Calculated properties

| compound | symmetry | case | method | average DOS within approximately ±0.4 eV of the Fermi level [states/eV per atom] |
|---|---|---|---|---|
| hexagonal SnGaMg14 | P-6m2, No. 187 | neutral missing magnesium atom (V_Mg) (next to 12 Mg), simulation box of 32 atoms | MS-PBEl | 0.415 |